DFT results

Formula	System	Method	Remark	Average minority-spin Ti d-level energy in the conduction band above the valence-band edge [eV]	Bottom of the Ti d level in the conduction band in the minority-spin channel, referenced to the valence band maximum [eV]	Highest energy of the minority-spin Ti d-like states in the conduction band above the top of the valence band [eV]	Occupied fraction of the Ti d-derived minority-spin level inside the conduction band [%]	Fraction on the titanium atom of the minority-spin Ti d level in the conduction band [%]
GaN (P63mc) with Ti on 2.78% of the Ga sites (1.2×10²¹ cm⁻³)	periodic array of neutral dopants, at the undoped r2SCAN lattice, site symmetry m, no spin-orbit coupling	LAK on r²SCAN geometries	not checked against measurements; another form is close in energy, and other methods may prefer it; dopant states pin the Fermi level, so the carrier count is an estimate	4.89	4.26	5.45	0.0	58